Within DD-r2SCANH with spin-orbit coupling, Mg2HgZnSe4 [I-42m] is found to have a theoretical band gap E_g of 2.46 eV.
Within HSE06, BaZnSbF [P4/nmm] (remark: without spin-orbit coupling) is found to have a theoretical band gap E_g of 0.13 eV.